Calculated properties

Mo2CoB2 in Immm; r2SCAN + SOC (remark: not checked against measurements); ρλ along the a axis at constant λ 10.5 ×10⁻¹⁶ Ω m²; ρλ along the b axis at constant λ 8.73 ×10⁻¹⁶ Ω m²; resistivity–mean free path product for transport along c, constant-λ approximation 14.0 ×10⁻¹⁶ Ω m²; (ρ₀λ)_avg, average over transport directions, constant mean free path 10.7 ×10⁻¹⁶ Ω m²
gas-phase ion-pair formation e⁻ + InCl(OEt) → In(OEt)⁺ + Cl⁻ + e⁻; B2GP-PLYP-D3(BJ)//ωB97X-D3(BJ) (remark: not checked against measurements); thermochemical threshold at 0 K 6.71 eV
c-boron nitride, O substitutional on N (ON), net spin 0 μB at charge +1 and 1 μB at charge 0; HSE06 (remark: one charge is never the lowest (negative U); the carrier changes its orbital on the way; from an extrapolated curve; such barriers missed their lab check, and real ones can be far lower); classical thermal barrier for electron capture from the 1D configuration-coordinate model, starting charge state +1 0.10 eV; electron capture barrier from Marcus theory (initial charge state +1) 0.09 eV
free-standing (011) slab of polar orthorhombic (Pca21) ZrO2 with 8 cation layers, polar axis c, 1×2 cell, with 3 × (OH⁻ added on the positive face and H⁺ added on the negative face) per 76 Å² cell; r2SCAN+rVV10 (remark: not checked against measurements; it may have no barrier to the lower form; only metastable); polar displacement in the middle of the film as a fraction of the bulk value, along the bulk displacement direction 154 %; magnitude of the lateral cation–anion polar displacement at the film's mid-thickness 0.314 Å; cation off-centering with respect to the anion sublattice in the middle of the film, toward the positive face 0.317 Å
2H-WS2 (P63/mmc) with As on 6.25% of the S sites (2.3×10²¹ cm⁻³), bulk layered crystal, periodic array of neutral dopants, at the undoped r2SCAN+rVV10 lattice, no spin-orbit coupling; TASK on r2SCAN+rVV10 geometries (remark: the same calculation in HSE06 missed its lab check); computed Δ(EC − EV) of the pristine host with the same density p of jellium-compensated holes 0.011 eV; optical mass m_opt with the acceptors replaced by host atoms and jellium at the same hole count 0.839 m_0; ħω_p (unscreened, undoped host with jellium background, equal hole density) 1.94 eV
SiH2I2 adsorbate on the (101) surface of α-cristobalite SiO2 with a single silanol coverage of 4.9 per nm², coverage 0.61 per nm², intact; rev-vdW-DF2//r2SCAN+rVV10 (remark: the same calculation in r2SCAN+rVV10 missed its lab check); adsorption energy E_ads (negative = exothermic) -0.44 eV
reaction NH* + O* → OH* + N* on N/Ti-terminated TiN(100); optB88-vdW//rev-vdW-DF2 (remark: not checked against measurements); ΔE_rxn (species adsorbed separately) 1.12 eV
amorphous In-Ga-Zn-O (In:Ga:Zn = 2:3:1), O atom (bonded to 2 In, 1 Ga and 1 Zn; 3.43 Å from the defect) at an O vacancy holding one H (charge -1; as H on metal; the missing O was bonded to 2 In and 1 Ga; nearest metals Ga at 1.8 Å, In at 2.2 Å, In at 2.2 Å, Ga at 3.4 Å and In at 3.5 Å); HSE06 on r2SCAN geometries (remark: such values missed their lab check; a learned potential made the glass; it may ionize in a larger cell; metals trap two of the electrons, and in HSE06 such forms are almost never as stable as charge +1; includes a lasting rearrangement of the glass); C_Q (e²qQ/h) of ¹⁷O 2.64 MHz
the gas-phase reaction Ge(OtBu)4 + H2S → Ge(OtBu)3(SH) + tBuOH; ωB97M(2)//PBE0-D3(BJ) (remark: not checked against measurements; the barrier from the reactants' complex may be much higher); enthalpy of activation at 298 K (one step, relative to separated reactants) 109.7 kJ/mol
elementary step HCOOH* → COOH* + H* over Ru(0001) in the presence of 1.3 adsorbed PhEt molecules per nm², 1.59 nm² cell, PhEt: ethylbenzene; RPBE//rev-vdW-DF2 (remark: any barrier to entering the layer is left out); transition-state energy referenced to the vapor-phase reactant 0.84 eV
gas-phase reaction MoH2Cp2 + Si(NH2)4 → MoH(NH2)Cp2 + SiH(NH2)3, second reactant: a molecular model of an amino group; surface modeled: silicon nitride; ωB97M-V//ωB97X-D3(BJ); κ_Eckart (highest TS, 100 °C) 1; κ_Eckart (highest TS, 200 °C) 1; κ_Eckart (highest TS, 300 °C) 1; κ_Eckart (highest TS, 400 °C) 1
CH4 dissociation to CH3 + H on Mo(110) with 5.3 preadsorbed CH3 per nm², 1.12 nm² cell; harmonic transition-state theory on RPBE//rev-vdW-DF2 (remark: the barrier may be too high, as the path starts above the reactants' lowest state); lg(k_fwd/s⁻¹) at 200 °C -3.0; lg(k_fwd/s⁻¹) at 300 °C -0.7; lg(k_fwd/s⁻¹) at 400 °C 1.0; log10(k_rev/s⁻¹) at 300 °C, per site at unit coverages 5.7; log10 γ (reaction probability per gas-phase collision with the surface, no blocking by the layer, 300 °C) -14.0
ZrMoP in P-62m, r2SCAN structure; HSE06 + Boltzmann transport with a constant relaxation time (remark: the same calculation in r2SCAN missed its lab check on Hall coefficients for a constant mean free path; the mean Hall coefficient's sign depends on the scattering that is assumed; so anisotropic that a polycrystal's value can lie far from the mean); weak-field ordinary Hall coefficient at 295 K with the magnetic field along the a axis 1.53 ×10⁻¹⁰ m³/C; initial slope dρ_H/dB of the ordinary Hall resistivity at 295 K for B ∥ c (negative if electron-like) -8.86 ×10⁻¹⁰ m³/C; orientationally averaged weak-field ordinary Hall coefficient at 295 K -1.94 ×10⁻¹⁰ m³/C
non-crystalline Al2O3 with 7.2 surface OH groups per square nanometer, reaction O-H* + MoF6 → O-MoF5* + HF at a full inhibitor layer of ethanol (bound by EtOH + OH* → C2H5O* + H2O; 5.4 per nm²), less one molecule per cell,, 1.11 nm² cell, gas at 10 Pa; transition-state theory on r2SCAN+rVV10 (remark: not checked against measurements; one patch of a glass that a learned potential made; the slab has a lower form; with estimated vibrations); log10 of the prefactor of the reaction from the adsorbed state in s⁻¹ at 400 °C 13.2; log10(k/s⁻¹) from the adsorbed state at 400 °C 4.4
bare RuAl(110) surface, surface Ru atom (bonded to 6 Al and 4 Ru, and to Cl of the adsorbate; 0.1 Å above the adsorbate-free surface's top heavy atom; one of 2 alike) beside adsorbed atomic Cl, coverage 1.00 per nm²; RPBE ΔSCF on r2SCAN+rVV10 geometries (remark: its lab check passed, but had no case like this); Ru 3d5/2 relative binding energy (substrate line set to zero) -0.02 eV
diamond-cubic germanium in Fd-3m, Zr substitutional (ZrGe), at the measured lattice, charge 0, atom: Ge with 3 Ge at 2.41 to 2.53 Å and 1 Zr at 2.57 Å, 2.6 Å from the defect; r2SCAN ΔSCF (remark: such values missed their lab check; one k-point can split like atoms by about 0.3 eV); Ge 2p core-level shift (CLS) referenced to the ideal bulk crystal -0.50 eV; Ge 2p BE shift due to initial-state effects, relative to the perfect lattice -0.41 eV; final-state relaxation contribution to the Ge 2p BE shift from the perfect-lattice value -0.09 eV
HF2⁻-mediated Ge–Si bond scission in the SiGe model cluster GeH(GeH3)2-SiH3 in water, 3 further explicit waters, etchant at 1 mol/L, an alternative to the lowest path found, direct path with no adduct; ωB97M-V/SMD//B3LYP-D4 (remark: this method missed its lab check; ωB97M-V's barriers for Ge and SiGe are far above those from measured etch rates); Gibbs free energy barrier at 25 °C (largest rise from the reactants or any preceding minimum) 185.4 kJ/mol
a-InGaZnO4 (cooling rate 270 K/ps), In atom (bonded to 5 O and 1 H; to 5 O without the defect; 1.98 Å from the defect) at interstitial H (charge -1; as H on metal; nearest metals Zn at 1.7 Å, In at 2.0 Å, Zn at 2.1 Å, Ga at 2.7 Å and Ga at 3.4 Å); r²SCAN (remark: not checked against measurements; a learned potential made the glass; usually not the lowest form at this charge; without the cell's charged background, about 0.2 eV higher per unit of positive charge; with the core hole its sign may differ); ΔEB(In 1s, initial state) with respect to the pristine-film In average -0.08 eV; ΔEB(In 1s, initial state) with respect to the same site in the defect-free cell 0.22 eV
gas-phase reaction InCl2(NCO) → InCl2 + NCO; PBE0-D3(BJ) (remark: not checked against measurements); BDE at 298 K 331.7 kJ/mol; reaction entropy at 298 K and 1 bar 157 J/(mol K)
HCl adsorbed on Ru/Si-terminated CsCl-type RuSi(110); optB88-vdW//rev-vdW-DF2 (remark: the same calculation in rev-vdW-DF2 missed its lab check on binding energies); ΔG_ads (harmonic approximation, 200 °C, 10 Pa) 0.73 eV; ΔG_ads (harmonic approximation, 300 °C, 10 Pa) 0.93 eV; ΔG_ads (harmonic approximation, 400 °C, 10 Pa) 1.12 eV
the reaction Mo(NH2)Cl4* → Mo(NH2)Cl3* + Cl* on Mo/N-terminated β-Mo2N(001); rev-vdW-DF2; breaking Mo-Cl bond distance at the TS 2.97 Å; ν‡ (magnitude of the imaginary frequency, fixed slab) 80 1/cm; transition-state net Bader charge of the adsorbate -1.36 e; E_ZPE(TS) − E_ZPE(IS) -0.01 eV
copper in Fm-3m, (111) cleavage through a layer of interstitial O, 4.52 O per nm² or 1 per 4 primitive cells of the plane, neutral cell, cut between atomic planes 2.06 Å apart; PBEsol on rescaled r2SCAN geometries (remark: not checked against measurements); change in unrelaxed cleavage energy per O atom with respect to the pristine crystal -1.52 eV; maximum traction under rigid separation (estimated at the r2SCAN peak-traction opening) 16.8 GPa; relative shift of the maximum traction from the pure-crystal value, estimated at the opening of maximum traction in r2SCAN -29.3 %
isolated neutral Ni–Nb atom pair, lowest electronic state found, classical scattering by the repulsive part of the potential, by centre-of-mass energy; scalar-relativistic ωB97M-V (remark: not checked against measurements); MTCS at 100 eV 3.66 Å²; MTCS at 300 eV 2.37 Å²; MTCS at 1000 eV 1.36 Å²; MTCS at 3000 eV 0.729 Å²
Si vacancy on the Lu-terminated (010) surface of CrB-type LuSi, ideal cut, lowest-energy termination; PBEsol (remark: the same calculation in r2SCAN missed its lab check on pure metals' adatoms; uses lower magnetic states in which it wasn't relaxed; this ideal face wouldn't be stable in equilibrium); activation energy for migration along [001] 2.96 eV; activation energy for diffusion along [001] (formation + migration), stoichiometric crystal at 300 °C 4.76 eV; Em (⊥ [001]) 3.23 eV; diffusion activation energy normal to [001], including the defect formation energy, for the stoichiometric crystal at 300 °C 5.03 eV